Formula, Space group, Case, Functional, Remark, Result, expt.
CdPb₄S₅, Immm, "(1 0 0) surface plane, t_film = 8.2 Å", rev-vdW-DF2, "doubtful: the cells may differ in a second way, such as a distortion that only some of them made, so their differences needn't come from the stated change", ionization potential 4.78 eV, -
MgY3Ir2RhZn2, Amm2, -, DFT-PBEsol, without LO-TO splitting, top optical phonon 282 cm⁻¹, -
Ba₅InPt₂, Fmmm, "point defect Zn_In, site fraction 1/4", r2SCAN+SOC, -, density of states within about 0.4 eV of the Fermi level 0.748 states/eV per atom, -
Mg₂SnTi, P4/mmm, "point defect Pb_Mg, site fraction 1/16", DFT (r2SCAN), -, density of states within about 0.4 eV of the Fermi level 0.623 states/eV per atom, -
Au₃In₃S₃Se₂Te, Cm, -, DFT (r2SCAN), -, calculated band gap 0.00 eV, -
Mo₄Ta₅V, P4/mmm, "(1 1 0) surface plane, t_film = 9.0 Å", DFT-PBEsol, -, work function 4.72 eV, -
AsF₆K, C2/m, "(0 1 0) surface plane, t_film = 7.7 Å", DFT (r2SCAN), -, ionization potential 10.14 eV, -
Bi₄GeTe₇, P-3m1, "point defect Br_Te (site 3 of 4), site fraction 1/21", r2SCAN+rVV10, -, substitution energy -0.16 eV, -
Hf3Zn2In, P4/mmm, "(101) surface, 11.7 Å film", DFT-PBEsol, -, density of states within about 0.2 eV of the Fermi level 1.051 states/eV per atom, -
LaPtSn, P31m, "point defect Sb_Sn, site fraction 1/9", DFT (r2SCAN), -, density of states within about 0.4 eV of the Fermi level 0.423 states/eV per atom, -
MgAgAs-type LuPtSb, -, "(1 1 0) surface plane, t_film = 13.7 Å", MACE-MPA-0 (machine-learned potential), -, surface energy 1.08 J/m², -
Fe₄GaTi₃, P4/mmm, -, hybrid DFT (HSE06), -, calculated band gap 0.00 eV, -
Ta5Te2, -, "Sb substituting for Ta (next to 13 Ta and 1 Te) in a sheet, 1 in 20", MS0, doubtful, work function 4.11 eV, -
Ag₄As₂Ba, P4₂/mnm, "(0 0 1) surface plane, t_film = 10.7 Å", DFT (r2SCAN), -, work function 3.90 eV, -
Nb3CN2, P-62m, "(10-10) surface, 13.3 Å film", DFT-PBEsol, -, density of states within about 0.2 eV of the Fermi level 0.568 states/eV per atom, -
La₄Sb₂Sn, I-42d, "point defect In_Sn, site fraction 1/4", DFT-PBEsol, -, substitution energy 0.96 eV, -
GaNiTi, P-62m, "(10-10) surface plane, t_film = 11.6 Å", DFT (r2SCAN), -, work function 4.25 eV, -
Cd₂HgS₃, Cm, -, DFT-PBEsol, -, lattice constant a 15.24 Å; lattice constant b 4.139 Å; lattice constant c 9.829 Å, -
CoPd3, I4/mmm, "(100) surface, 3.8 Å film", hybrid DFT (HSE06), doubtful: it includes the strain energy of another functional's geometry, surface energy 1.34 J/m², -
Ge₂SSn₄Te₅, P3m1, "neutral point defect V_Sn (site 2 of 4), periodic cell with 36 atoms", hybrid DFT (HSE06), -, calculated widest gap near the Fermi level 0.557 eV; calculated gap between filled and empty levels 0.000 eV, -
AsSZr, Immm, "(1 0 0) surface plane, t_film = 3.6 Å", DFT (r2SCAN), -, surface energy 0.95 J/m², -
Cu₇Rh₃, C2/m, "(1 1 0) surface plane, t_film = 3.5 Å", WC, -, density of states within about 0.2 eV of the Fermi level 1.338 states/eV per atom, -
F₆MnNaRb₂, I4/mmm, "(1 0 0) surface plane, t_film = 8.8 Å", hybrid DFT (HSE06), -, electron affinity 3.52 eV, -
half-Heusler NbIrGe, F-43m, "neutral Nb vacancy, 24-atom cell, from the pure elements", DFT-PBEsol, -, defect formation energy 4.52 eV, -
AuPSe₄, P-1, "point defect As_P, site fraction 1/6", PET-OMat-S+D3(BJ) (machine-learned potential), -, substitution energy 0.54 eV, -
H₄N₂Sr, I4₁/amd, "(0 0 1) surface plane, t_film = 8.2 Å", DFT (r2SCAN), -, surface energy 0.40 J/m², -
La3IrSn3Ge2, P-62m, "(10-10) surface, 19.8 Å film", DFT-PBEsol, "doubtful: the cells may differ in a second way, such as a distortion that only some of them made, so their differences needn't come from the stated change", work function 2.76 eV, -
Au₂Mg₇Pt₂, Imm2, "point defect Li_Mg (next to 1 Au, 8 Mg and 3 Pt), dopant: Li, 7.14%", DFT (r2SCAN), -, density of states within about 0.4 eV of the Fermi level 0.318 states/eV per atom, -
Z phase (CrNNb), -, "point defect Ta_Nb, site fraction 1/8", DFT (r2SCAN), -, density of states within about 0.4 eV of the Fermi level 0.365 states/eV per atom, -
NiSb2, Pa-3, "(001) surface, 6.2 Å film", DFT-PBEsol, -, work function 4.39 eV, -
IrO₄Sc, P2₁/c, "(0 0 1) surface plane, t_film = 3.5 Å", HISS, -, calculated smallest direct gap 2.643 eV, -
GeS₂, P4₂/nmc, "point defect Sn_Ge, site fraction 1/8", evGW@r2SCAN, -, calculated widest gap near the Fermi level 3.031 eV; calculated gap between filled and empty levels 3.031 eV, "undoped GeS2 (amorphous, glass): optical gap 3.2 eV (approximate)"